First-principles data

Task: estimate the PBEsol result for TiMoN2 [#194] (P = 8 GPa).
Answer: ΔV/V -2.286 %